According to B2GP-PLYP-D3(BJ)//ωB97X-D3(BJ), gaseous Co(CO)2 (name: dicarbonylcobalt) (remark: this method's mean absolute error is over its lab check's limit; spin-contaminated) has an IE_ad of 7.75 eV.
At the GGA-PBEsol level, hafnium-doped wurtzite AlN (6.25% of the cation sites) with 2.08% compensating cation vacancies (film orientation (0001), -2% biaxial strain, single quasi-random Al₄₄Hf₃N₄₈ supercell, mono-domain) (remark: not checked against measurements) shows an elastic stiffness coefficient c11 (Voigt notation) of 372 GPa, an elastic stiffness coefficient c12 (Voigt notation) of 161 GPa, an elastic stiffness coefficient c13 (Voigt notation) of 112 GPa, an elastic stiffness coefficient c33 (Voigt notation) of 355 GPa and an elastic stiffness coefficient c44 (Voigt notation) of 91 GPa.
At the transition-state theory on r2SCAN-D4//PBE0-D3(BJ) level, the gas-phase reaction AlH3(NEtMe2) + NH3 → AlH2(NH2)(NEtMe2) + H2 (remark: not checked against measurements; the barrier from the reactants' complex may be much higher) shows a common logarithm of the pseudo-unimolecular rate constant in s⁻¹ at 200 °C with the co-reactant at 100 Pa of -4.2, a common logarithm of the pseudo-unimolecular rate constant in s⁻¹ at 300 °C with the co-reactant at 100 Pa of -3.0 and a common logarithm of the pseudo-unimolecular rate constant in s⁻¹ at 400 °C with the co-reactant at 100 Pa of -2.2.
According to r2SCAN meta-GGA, bulk GaAs (F-43m) in which 1.56% of the arsenic sites are occupied by tellurium (impurity density 3.4×10²⁰ cm⁻³) (neutral dopants arranged periodically, fixed undoped r2SCAN cell, without spin-orbit interaction) (remark: not checked against measurements) has a rigid-band Fermi level above the CBM of the pristine host at the same electron density of 0.624 eV and a N(EF) of the undoped host with rigid bands filled to the same electron concentration of 2.4e+21 per eV per cm³.
At the HSE06 ΔSCF on r2SCAN+rVV10 geometries level, a C atom (in C13H17HfO; bonded to H, 2 C and Hf; C-C 1.41 to 1.42 Å, C-Hf 2.55 Å; one of 4 alike) of the adsorbed product of the step O-H* + Hf(MeCp)2Me(OMe) → O-Hf(MeCp)2(OMe)* + CH4 on hydroxyl-terminated α-Al₂O₃(0001) at a bridging OH coverage of 15.3 nm⁻² (areal coverage of 0.73 per square nanometer) (remark: its lab check passed, but had no case like this; the product may have lower forms) shows a C 1s binding energy (referenced to the vacuum level of the adsorbate-free surface, calibrated to one measured line) of 288.20 eV.
According to r2SCAN meta-GGA, an O atom (bonded to 2 In, 1 Ga and 1 Zn; 3.37 Å from the defect) at an O vacancy (charge 0; the missing O was bonded to 3 In and 1 Ga; nearest metals Ga at 1.8 Å, In at 2.0 Å, In at 2.4 Å, In at 2.5 Å and Ga at 3.5 Å) in amorphous In-Ga-Zn oxide (In:Ga:Zn = 2:1:2) (remark: not checked against measurements; a learned potential made the glass; with the core hole its sign may differ) has an O 1s binding energy shift without final-state effects, relative to the O average in the defect-free film of 0.46 eV and an initial-state contribution to the O 1s binding energy shift, referenced to the same atom with no defect present of 0.09 eV.
According to r2SCAN + spin-orbit coupling, B2 GaRu (remark: not checked against measurements) has a total Fermi surface area, summed over both spins of 51.5 Å⁻², a Fermi velocity averaged over the Fermi surface of 6.81 ×10⁵ m/s and a N(EF) of 0.870 states/(eV atom).
According to DD-PBE0 on r2SCAN geometries, Mn interstitial in a-SiO₂ (averaged over cells with only the lowest-energy site of each counted) (remark: not checked against measurements; a learned potential made the glass) has a triple donor level (3+/2+) above Ev of 0.29 eV, a double donor level (2+/1+) above Ev of 5.90 eV and a donor level (1+/0) above Ev of 6.62 eV.
According to PW6B95-D3(BJ)//ωB97X-D3(BJ), the reactant complex of the gas-phase reaction HfCp2Cl2 + SiH(OSiH3)3 → HfHCp2Cl + SiCl(OSiH3)3 (singlet; second reactant: a molecular model of a hydride; surface modeled: silica) (remark: not checked against measurements) has a ΔH_298 with respect to the isolated reactants of -33.8 kJ/mol.
At the PBEsol (partly with r2SCAN force constants) + T-matrix and Boltzmann transport level, Al on the Si site in β-Si₃N₄ (space group P6₃/m) (defects of charge -1 at 1×10²⁰ cm⁻³, no scattering by free electrons or holes, mean over crystal directions) (remark: the same calculation in r2SCAN missed its lab check on dopants that give free carriers; the defect's scattering is probably a little low; this method makes the pure crystal's conductivity far too high) shows a lattice thermal conductivity at 300 K with defect scattering from force-constant changes only of 129 W/(m K).
At the DD-RSH-CAM level, Si on Al's site in CuAu-ordered GaAlAs2 (space group P-4m2) (an ordered alloy) (remark: this method missed its lab check) shows a highest stable charge state of 1 e and a minimum stable charge q_min of 0.00 e.
According to HSE06 hybrid DFT, a C interstitial defect in diamond cubic Si (in the lowest-energy configuration along its migration path) (remark: the same calculation in r2SCAN missed its lab check) has a lowest principal elastic dipole moment at charge 0 (positive sign: defect expands the lattice) of -5.0 eV, an intermediate principal elastic dipole component, charge 0 (sign convention: positive = expansive) of 4.2 eV and a maximum eigenvalue of the elastic dipole tensor Pij for q = 0 (positive = expansive) of 15.0 eV.